Calculated properties

Nb3SeI3Br4 [P3m1]
functional: r2SCAN+rVV10
isochoric specific heat capacity (298 K): 0.247 J/g·K

IrSF [P3m1], valence-band holes
functional: HSE06+SOC
600 K Seebeck coefficient when doped to 1e+18 carriers per cubic centimeter: 622 uV/K
600 K Seebeck coefficient when doped to 1e+19 carriers per cubic centimeter: 424 uV/K
600 K Seebeck coefficient when doped to 1e+20 carriers per cubic centimeter: 232 uV/K
600 K Seebeck coefficient when doped to 1e+21 carriers per cubic centimeter: 87 uV/K

GaInMgSe₄ [I4̄]
functional: r2SCAN+rVV10 and r2SCAN
remark: signs depend on the cell's orientation
piezoelectric matrix element e14 (stress-charge form): -0.20 C/m2
piezoelectric matrix element e15 (stress-charge form): 0.04 C/m2
piezoelectric matrix element e31 (stress-charge form): 0.03 C/m2
piezoelectric matrix element e36 (stress-charge form): -0.22 C/m2

gallium oxychloride [Pmmn], 300 K
functional: r2SCAN+rVV10
lattice component of thermal conductivity (κl): 9.5 W/(m·K)
kL (no isotope scattering): 9.6 W/(m·K)
lattice thermal conductivity including grain-boundary scattering (100 nm grains): 5.6 W/(m·K)
lattice thermal diffusivity: 4.4 mm²/s
volumetric heat capacity at constant volume: 2.16 MJ/(m³ K)
specific-heat-weighted anharmonic phonon linewidth in percent of frequency: 3.5